Computed values

At the DFT-PBEsol level, the $\mathrm{Bi_{Nb}}$ defect (site 2 of 2) in orthorhombic ordered Ta$_{0.25}$Nb$_{0.75}$N in Imm2, No. 44 (16.7% Bi doping) (remark: doubtful: the average over energy may be far from the value at the Fermi level itself, and can even change the other way) shows an average DOS within approximately ±0.4 eV of the Fermi level of 0.248 states/eV per atom. At the r²SCAN+D3(BJ) level, the $\mathrm{V_{Li}}$ (q = 0) defect (site 2 of 2) in monoclinic Ga$_2$CdLi in P2/m, No. 10 (periodic cell with 24 atoms) (remark: doubtful: the k-mesh, or the interpolation on it, may be too coarse) shows an average DOS within approximately ±0.4 eV of the Fermi level of 0.295 states/eV per atom. At the DFT-PBEsol level, rhombohedral Al$_5$N$_2$P$_2$As in R3m, No. 160 shows an average DOS within approximately ±0.4 eV of the Fermi level of 0.072 states/eV per atom. At the WC level, HfZrN2 in P4/mmm shows an average DOS within approximately ±0.4 eV of the Fermi level of 0.323 states/eV per atom. At the DFT-r2SCAN level, hexagonal ordered Sn$_{0.25}$Ge$_{0.75}$ in P6$_3$mc, No. 186 shows an average DOS within approximately ±0.4 eV of the Fermi level of 0.061 states/eV per atom. According to DFT (LDA), tetragonal Zr$_2$ScC$_3$ in I4/mmm, No. 139 has an average DOS within approximately ±0.4 eV of the Fermi level of 0.325 states/eV per atom. At the r²SCAN+rVV10 level, monoclinic NiPt$_3$Si$_4$ in Pm, No. 6 shows an average DOS within approximately ±0.4 eV of the Fermi level of 0.248 states/eV per atom. At the DFT-PBE level, a 2D sheet of MoTa$_3$Se$_5$S$_3$ shows an average DOS within approximately ±0.4 eV of the Fermi level of 0.524 states/eV per atom.